Mo2Ti2CN [Imm2, No. 44], under biaxial strain of -4.5% in the (100) plane by r2SCAN → average volume per atom 12.0 A^3/atom
Pb3Cd2S3Te2 [R3m], +1.5% uniaxial strain along [1-100] by r2SCAN → average volume per atom 27.2 A^3/atom
CrKCs2BrCl5 [I4mm, No. 107] by r2SCAN → theoretical Eg 2.49 eV
Hf3C2Sb [P63/mmc, No. 194], +1.5% biaxial strain in (0001), no Poisson relaxation by PBEsol → D(E) averaged from about 0.4 eV below to about 0.4 eV above EF 0.347 states/eV per atom, energy relative to the unstrained structure 8.671 meV per atom, half-trace of the in-plane stress tensor (compression negative) 5.934 GPa